Computed values

crystal & space group & case & method & ionization energy [eV] \\
\hline
sodium fluoride (NaF3) & R-3m, No. 166 & (11-20) slab, 3.7 Å slab & DFT-PBEsol & 8.45 \\